Simulation summary

compound  system  method  remark  result
amorphous SiO$_{2}$ with a surface OH density of 4.1 nm⁻²  etch step (*O)2SiF2 + FNO(g) → (*O)SiF3 + *ONO (FNO breaking the Si-O back bond; once the site has reacted with 1 HF), at the Si that starts bonded to F at 1.57, F at 1.58, O at 1.60 and O at 1.61 Å, whose 1.61 Å bond breaks, 1.45 nm² cell  HSE06-D3(BJ)//r2SCAN+rVV10 with a ωB97M-V cluster correction  not checked against measurements; one patch of a glass that a learned potential made; one site of one small amorphous model; the surface is metastable, as it has a lower form  energy of adsorption before reaction (negative = favourable) -0.43 eV; relative energy of the product (separated reactants = 0) -0.36 eV
H-covered Si(110) surface, apart from the reacting sites  reaction PH2C(CH3)3(g) → PHC(CH3)3* + H* (dissociative adsorption) at two bonded surface atoms (bare Si and bare Si), 1.25 nm² cell  HSE06-D3(BJ)//r2SCAN+rVV10 with a CCSD(T) cluster correction  not checked against measurements  ΔE$_{ads}$ before reaction (negative if bound) -1.55 eV; product energy referenced to the separated reactants -2.19 eV
clean Si(001)-2×1, with its top layer of Ge  reaction SiH3CH3(g) → SiH2CH3* + H* (dissociative adsorption) at the two atoms of one dimer (bare Ge and bare Ge), 2.36 nm² cell  rev-vdW-DF2//r2SCAN+rVV10  not checked against measurements  ΔE$_{ads}$ before reaction (negative if bound) -0.45 eV; product energy referenced to the separated reactants -1.36 eV
4H-SiC (0001) surface with the remaining sites H-covered  reaction SiHCl3(g) → SiCl3* + H* (dissociative adsorption) at two neighbouring top atoms (bare Si and bare Si), 0.98 nm² cell  HSE06-D3(BJ)//r2SCAN+rVV10  not checked against measurements; its electronic state is in doubt  ΔE$_{ads}$ before reaction (negative if bound) -0.49 eV; product energy referenced to the separated reactants -3.14 eV
β-Si3N4(0001) with 6.0 OH and 6.0 NH per nm²  etch step (*N)2(*NH)SiF + HCl(g) → (*N)(*NH)SiClF + *NH (HCl breaking the Si-N back bond (to *N)), 1.50 nm² cell  r2SCAN+rVV10  not checked against measurements; the surface is metastable, as it has a lower form  energy of adsorption before reaction (negative = favourable) -0.30 eV; relative energy of the product (separated reactants = 0) 1.10 eV; net energy change from non-interacting reactants to product at the preferred site among those tested 0.53 eV
Ge(100)-(2×1) with one OH and one H per dimer, all OH on the same side of the dimer row  reaction O-H* + MoO2Cl2 → O-MoO2Cl* + HCl (first ligand exchange), 1.28 nm² cell  rev-vdW-DF2//r2SCAN+rVV10  not checked against measurements  ΔE$_{ads}$ before reaction (negative if bound) -1.04 eV; reaction energy from separated reactants to separated products -0.34 eV; energy of reaction from isolated reactants to adsorbed products, before any product desorbs -0.55 eV; desorption energy E$_{des}$ (gaseous product) 0.21 eV
fluorinated monoclinic HfO2(-111), with 18.3 F per nm²  ligand transfer F* + HCOOH → HCOO* + HF, which hands HCOO to a top Hf atom (originally bonded to 5 F and 3 O), 1.31 nm² cell  RPBE//r2SCAN+rVV10  not checked against measurements; the starting site has a lower form; the surface is metastable, as it has a lower form  adsorption energy of the reactant in the initial state, negative when bound -0.20 eV; energy of reaction from the isolated reactants to the adsorbed products, without desorption 1.38 eV; E$_{rxn}$ for the most stable form of the surface found, isolated reactants to isolated products -0.06 eV
clean GaAs(001) beta2(2x4)  reaction PH3(g) → PH2* + H* (dissociative adsorption; PH2 goes to the Ga atom and H to the As atom) at a threefold atom at the trench's edge and the dimer atom that it bears (bare Ga and bare As), 2.55 nm² cell  RPBE//r2SCAN+rVV10  not checked against measurements  ΔE$_{ads}$ before reaction (negative if bound) -0.19 eV; product energy referenced to the separated reactants -0.13 eV